Calculated properties

Calculations on La1 O6 Pb1 Sr1 Ta1 (Cm) with OFR2 yield an effective mass of electrons of 0.90 m_e.
With r2SCAN meta-GGA, we obtain for InAlTe3 (Cc) an E$_{form}$ of -0.51 eV atom⁻¹.
With r²SCAN-L, we obtain for Ag2 Y1 Zn2 (I4/mmm) ((110)-plane biaxial strain: +2.4%) a D(E) averaged from about 0.2 eV below to about 0.2 eV above E$_F$ of 0.539 states/eV per atom.
Calculations on In3 N2 P1 (P3m1) (+2% uniaxial deformation along [11-20]) with r2SCAN meta-GGA yield a D(E) averaged from about 0.4 eV below to about 0.4 eV above E$_F$ of 0.063 states/eV per atom, an E$_{strained}$ − E$_{unstrained}$ of 2.472 meV per atom and a uniaxial tensile stress (negative in compression) of 2.187 GPa.
Calculations on barium gallate (P6$_3$22) with HSE06 hybrid DFT yield a calculated density of 5.049 g cm⁻³, an average nearest-neighbor distance ⟨d$_{NN}$⟩ of 1.979 angstrom, a unit cell dimension a of 5.328 angstrom, a unit-cell parameter c of 9.119 angstrom and an average Ga-site bond length (4 nearest neighbors) of 1.831 angstrom.
Calculations on Ba2 Ga4 S1 Se3 Te4 (Pm) with DFT (PBEsol) yield a hole effective mass (harmonic mean over directions) of 0.576 m_e, a G$_{Hill}$ of 15.78 GPa, a Young's modulus (Voigt–Reuss–Hill average) of 39.73 GPa, a frequency of the highest optical mode at Γ in the computed cell of 326.6 cm^-1, an energy of mixing ΔE$_{mix}$ (reference states: BaGa$_2$Se$_2$Te$_2$ and BaGa$_2$S$_2$Te$_2$, both in space group Cccm) of -0.204 meV per atom and a ν$_{VRH}$ of 0.259.
Calculations on Fe1 Pt4 Ru1 (Cmmm) with BEEF-vdW yield a net spin moment of 0.70 μ_B/atom.
With r2SCAN meta-GGA, we obtain for Al1 Mn1 Sn1 (Pnma) ((001)-plane biaxial strain: +1.6%) an E$_{strained}$ − E$_{unstrained}$ of 4.182 meV per atom and a mean in-plane stress (negative in compression) of 2.700 GPa.
With DFT (PBEsol), we obtain for Mn5 Pd1 (P4/mmm) (remark: doubtful) an E$_{form}$ of 0.03 eV atom⁻¹.
With r2SCAN meta-GGA, we obtain for Ag2 Bi1 Ga1 S4 (I-4) (remark: doubtful) an effective mass of electrons of 0.72 m_e.
Calculations on Br3 Ca1 I1 K2 (Cm) with MACE-MPA-0 (machine-learned potential) yield a mean atomic volume of 36.6 Å³/atom.
Calculations on Rb2PbBrI3 (Immm) with r²SCAN+SOC yield an E$_{form}$ of -1.44 eV atom⁻¹.
With DFT (PBEsol), we obtain for As1 Au1 Ba2 (Fm-3m) a mean atomic volume of 30.3 Å³/atom.
Calculations on Hg1 S1 Se4 Zn4 (R3m) with CAM-B3LYP yield an elastic stiffness coefficient c$_{33}$ of 125.0 GPa, an elastic stiffness coefficient c$_{44}$ of 26.14 GPa, a ν$_{VRH}$ of 0.300, a polycrystalline longitudinal sound velocity of 4.254 km/s, a polycrystalline transverse sound velocity of 2.274 km/s and a θ$_D$ from elastic constants of 263.2 K.
With HSE06 hybrid DFT, we obtain for Ba1 Mn1 O1 S1 (P2$_1$/m) a net spin moment of 0.00 μ_B/atom.
With PET-OMat-S (machine-learned potential), we obtain for Al1 Nb1 Ni1 Ru1 (I-4m2) (4 GPa) a lowest q = 0 optical phonon frequency ν$_{opt}$ (minus sign if imaginary) of 159.0 cm^-1.